According to HSE06, AlSiCN [P3m1] has a lattice thermal conductivity in its best direction at 300 K by the Boltzmann equation in HSE06 of 350.22 W/(m K).